Calculations on the (211) surface of SnZrS [No. 129] with r2SCAN+rVV10 yield a workfunction of 4.3 eV.
Calculations on the (100) surface of vanadium dioxide [No. 60] with r²SCAN yield a workfunction of 6.0 eV. When VO2 (P21/c) is measured, the work function is 4.81 eV.
Calculations on the (110) surface of Cu3Ba4Si20 [No. 223] with r²SCAN yield a workfunction of 3.8 eV.
Calculations on the (001) surface of MgB2C [Cmcm] with r²SCAN yield a workfunction of 3.0 eV.